DFT results

DFT-r2SCAN predicts that LiMgAlF6 (space group P321) has a stiffness coefficient c11 of 159 GPa, a stiffness coefficient c12 of 53.7 GPa, a stiffness coefficient c13 of 56.7 GPa, a stiffness coefficient c33 of 129 GPa, a stiffness coefficient c44 of 55.1 GPa and a stiffness coefficient c14 of 8.2 GPa.